Calculations on ordered Mg₀.₇₅Zn₀.₂₅Se₀.₂₅Te₀.₇₅ (No. 8) (+1.5% equibiaxial strain in (100)) with PBEsol yield an E(ε) − E(0) of 3.017 meV per atom and a mean in-plane stress σ∥ (positive = tensile) of 1.054 GPa. With PET-OMAD-S (machine-learned potential), we obtain for NaCuC₂ (No. 123) (+2% equibiaxial strain in (110)) an E(ε) − E(0) of 10.02 meV per atom and a mean in-plane stress σ∥ (positive = tensile) of 4.499 GPa. With PET-OMAD-S (machine-learned potential), we obtain for fcc Ir (Fm-3m) (-0.75% uniaxial strain along [111]) an E(ε) − E(0) of 1.813 meV per atom and a σ (uniaxial, tension positive) of -5.510 GPa. With r2SCAN+D3(BJ)-ATM, we obtain for hexagonal delafossite YCuO₂ (under uniaxial strain of -1.6% in the [0001] direction) an E(ε) − E(0) of 2.718 meV per atom and a σ (uniaxial, tension positive) of -3.541 GPa. With r2SCAN, we obtain for LaBi₂O₄Br (No. 123) (+1.6% axial strain along [100] at fixed cross-section) an E(ε) − E(0) of 2.285 meV per atom and a σ (uniaxial, tension positive) of 2.442 GPa. With optB88-vdW, we obtain for Hf₂SnS₂Se₄ (No. 156) ((0001) biaxial strain, ε∥ = +3%, ε⊥ = 0) an E(ε) − E(0) of 19.74 meV per atom and a mean in-plane stress σ∥ (positive = tensile) of 3.978 GPa. Calculations on InGa₂Al₃Sb₆ (No. 156) (-1% equibiaxial strain in (11-20)) with PBEsol yield an E(ε) − E(0) of 1.926 meV per atom and a mean in-plane stress σ∥ (positive = tensile) of -1.043 GPa. Calculations on In3Ga3P4Sb2 (P3m1) (+1.5% shear strain between [11-20] and [1-100]) with PBEsol yield an E(ε) − E(0) of 0.631 meV per atom and a shearing stress of 0.529 GPa. With r2SCAN, we obtain for 2H-ZnSe (+3% axial strain along [1-100] at fixed cross-section) an E(ε) − E(0) of 6.409 meV per atom and a σ (uniaxial, tension positive) of 3.034 GPa. With r2SCAN, we obtain for BN (F-43m) (+2.4% uniaxial strain along [001]) an E(ε) − E(0) of 8.011 meV per atom and a σ (uniaxial, tension positive) of 18.28 GPa. With r2SCAN, we obtain for La₆MoO₁₂ (No. 148) (+0.75% equibiaxial strain in (10-10)) an E(ε) − E(0) of 1.118 meV per atom and a mean in-plane stress σ∥ (positive = tensile) of 1.477 GPa. Calculations on BaYCuS3 (Cmcm) (+2.25% shear strain between [001] and [010]) with r2SCAN+D3(BJ) yield an E(ε) − E(0) of 0.579 meV per atom and a shearing stress of 0.367 GPa. Calculations on SrRuTeO6 (P312) (-0.8% uniaxial strain along [0001]) with MACE-MPA-0+D3(BJ) (machine-learned potential) yield an E(ε) − E(0) of 0.221 meV per atom and a σ (uniaxial, tension positive) of -0.617 GPa. Calculations on Na₂Pd₃O₄ (No. 71) (under uniaxial strain of +1% in the [001] direction) with BLYP yield an E(ε) − E(0) of 0.186 meV per atom and a σ (uniaxial, tension positive) of 0.915 GPa. Calculations on half-Heusler TiPtGe (No. 216) (under uniaxial strain of +1% in the [001] direction) with PET-OMat-S (machine-learned potential) yield an E(ε) − E(0) of 0.534 meV per atom and a σ (uniaxial, tension positive) of 0.987 GPa. With SevenNet-0 (machine-learned potential), we obtain for orthorhombic NiGe (Pnma) (-1.5% uniaxial strain along [010]) an E(ε) − E(0) of 0.382 meV per atom and a σ (uniaxial, tension positive) of -0.591 GPa. With r2SCAN, we obtain for scheelite SrWO₄ (No. 88) (under uniaxial strain of +0.8% in the [110] direction) an E(ε) − E(0) of 0.292 meV per atom and a σ (uniaxial, tension positive) of 0.796 GPa. Calculations on SiC (No. 65) (shear strain of +2.25% between the [010] and [100] directions) with vdW-DF3-opt1 yield an E(ε) − E(0) of 0.267 meV per atom and a shearing stress of 0.278 GPa. With PBEsol, we obtain for wurtzite CdTe (No. 186) (under uniaxial strain of -0.5% in the [0001] direction) an E(ε) − E(0) of 0.190 meV per atom and a σ (uniaxial, tension positive) of -0.268 GPa. Calculations on LiBiS₂ (No. 166) (+1.5% equibiaxial strain in (0001)) with LDA yield an E(ε) − E(0) of 2.922 meV per atom and a mean in-plane stress σ∥ (positive = tensile) of 1.632 GPa. Calculations on TiSiC₂ (No. 160) (-1% equibiaxial strain in (0001)) with r2SCAN yield an E(ε) − E(0) of 3.149 meV per atom and a mean in-plane stress σ∥ (positive = tensile) of -4.394 GPa. Calculations on NiCu₃In₂ (No. 164) (+2.4% equibiaxial strain in (10-10)) with r2SCAN (remark: doubtful) yield an E(ε) − E(0) of 7.215 meV per atom. With PBEsol, we obtain for SiTe₂ (No. 122) (under uniaxial strain of +0.8% in the [001] direction) an E(ε) − E(0) of 0.047 meV per atom and a σ (uniaxial, tension positive) of 0.050 GPa. With PET-MAD-S 1.6 (machine-learned potential), we obtain for Ag₂Cu₃Al₂ (No. 12) (under uniaxial strain of -1% in the [001] direction) an E(ε) − E(0) of 0.246 meV per atom and a σ (uniaxial, tension positive) of -0.547 GPa. Calculations on GaAl3As2Sb2 (P3m1) (+1.12% shear strain between [0001] and [11-20]) with LDA yield an E(ε) − E(0) of 0.260 meV per atom and a shearing stress of 0.300 GPa. Calculations on ordered Mg₀.₅Hg₀.₅Se₀.₇₅Te₀.₂₅ (No. 160) (-2% equibiaxial strain in (11-20)) with MACE-MPA-0 (machine-learned potential) yield an E(ε) − E(0) of 5.044 meV per atom and a mean in-plane stress σ∥ (positive = tensile) of -1.305 GPa. Calculations on InS (No. 58) (-0.5% equibiaxial strain in (001)) with PBEsol yield an E(ε) − E(0) of 0.345 meV per atom and a mean in-plane stress σ∥ (positive = tensile) of -0.484 GPa. With PET-MAD-S 1.6 (machine-learned potential), we obtain for Mo₂RhCo (No. 47) (under uniaxial strain of +1.2% in the [001] direction) an E(ε) − E(0) of 1.953 meV per atom and a σ (uniaxial, tension positive) of 3.631 GPa. Calculations on InSe (No. 12) (+0.75% equibiaxial strain in (100)) with rVV10 (remark: doubtful: it relaxed to a cell whose proportions differ from the given one's by over 8%) yield an E(ε) − E(0) of 0.498 meV per atom and a mean in-plane stress σ∥ (positive = tensile) of 0.375 GPa. With PBEsol, we obtain for Sr₂CuInO₃S (No. 129) (+0.8% equibiaxial strain in (001)) an E(ε) − E(0) of 1.119 meV per atom and a mean in-plane stress σ∥ (positive = tensile) of 1.396 GPa. Calculations on delafossite CuInO2 (R-3m) (+1.2% shear strain between [0001] and [1-100]) with PBEsol yield an E(ε) − E(0) of 0.110 meV per atom and a shearing stress of 0.215 GPa. Calculations on Sb4Se3 (R-3m) (-2% uniaxial strain along [1-100]) with HSE06+D3(BJ) yield an E(ε) − E(0) of 2.112 meV per atom and a σ (uniaxial, tension positive) of -1.262 GPa.